- β-Si3N4(0001), bare and reconstructed, one impact of a neutral 25 eV H atom, incident along the normal, on a line that passes 1.78 Å from N 0.8 Å below the top and 0.46 Å from Si 1.9 Å below the top, slab at 0 K, at the moment of the greatest force on the projectile: r2SCAN+rVV10 on r2SCAN geometries (remark: not checked against measurements; one trajectory, not a mean) potential energy relative to the slab at rest and the projectile at infinity 16.55 eV
- bare Si(100), with buckled dimers (p(2×2)), one impact of a neutral 35 eV Ar atom, incident along the normal, aimed at a point 0.1 Å from the middle of the widest gap between the top atoms, on a line that passes 2.00 Å from Si 1.4 Å below the top and 0.10 Å from Si 2.7 Å below the top, slab at 0 K, at the moment of the greatest force on the projectile: r2SCAN (remark: not checked against measurements; one trajectory, not a mean) potential energy relative to the slab at rest and the projectile at infinity 17.90 eV
- bare monoclinic HfO2(-111), one impact of a neutral 25 eV Xe atom, incident along the normal, aimed at a point 0.1 Å from the highest Hf atom, on a line that passes 1.69 Å from O at the top and 0.10 Å from Hf 0.9 Å below the top, slab at 0 K, at the moment of the greatest force on the projectile: r2SCAN (remark: not checked against measurements; one trajectory, not a mean) potential energy relative to the slab at rest and the projectile at infinity 16.31 eV